DFT results

At the HSE06 level, the Ag2GeSbS4(110) surface (space group Pmn2_1) (10.3-Å-thick slab) shows an ionization potential (IP) of 5.40 eV.
Experimentally, PbS (Fm-3m) has an ionisation energy of 5 eV (photoemission threshold). According to PBEsol, the PbS(11-20) surface (space group P6_3/mmc) (8.1-Å-thick slab) has an ionization potential (IP) of 4.47 eV.
According to PBEsol, the Rb2TeBr6(101) surface (space group I4/m) (12.4-Å-thick slab) has an ionization potential (IP) of 6.13 eV.
According to LAK, the ScKSe2(11-20) surface (space group P-3m1) (13.7-Å-thick slab) has an ionization potential (IP) of 4.69 eV.
According to PBEsol, the Al2Ga3N2Sb3(010) surface (space group Cm) (7.7-Å-thick slab) has an ionization potential (IP) of 4.80 eV.
According to PBEsol, the HgCd2S2Se(010) surface (space group Imm2) (4.2-Å-thick slab) has an ionization potential (IP) of 5.55 eV.
At the r2SCAN+D3(BJ)-ATM level, the BeK4P2(11-20) surface (space group R-3m) (11.0-Å-thick slab) shows an ionization potential (IP) of 2.67 eV.
At the HSEsol level, the MnNaRb2O4(010) surface (space group P2_1/m) (5.9-Å-thick slab) shows an ionization potential (IP) of 4.79 eV.
According to r2SCAN+rVV10, the MgCaGe(001) surface (space group Pnma) (12.4-Å-thick slab) has an ionization potential (IP) of 2.63 eV.
According to r²SCAN, the LaSeO3F(010) surface (space group P2_1/m) (3.7-Å-thick slab) has an ionization potential (IP) of 6.31 eV.
According to r2SCAN+D3(BJ)-ATM, the (001) surface of Cs4RuO4 (space group I4/m) (8.8 Å film) (remark: not the ground state) has an ionization potential (IP) of 2.32 eV.
According to r²SCAN, the (110) surface of KTlSe3 (space group Cmc21) (6.0 Å film) has an ionization potential (IP) of 4.50 eV.
At the HSE06 level, the In2PAs(110) surface (space group Pca2_1) (10.3-Å-thick slab) shows an ionization potential (IP) of 4.97 eV.
At the MS1 level, the (001) surface of GeSi4 (space group I41/amd) (20.5 Å film, hydrogen-capped) shows an ionization potential (IP) of 5.03 eV.
At the LDA level, a sheet of ZnSn4MgO6 (space group Cm) (1-layer) (remark: doubtful) shows an ionization potential (IP) of 5.27 eV.
At the PBEsol level, the Cd2GeSe4(101) surface (space group I-42m) (15.7-Å-thick slab) shows an ionization potential (IP) of 5.83 eV.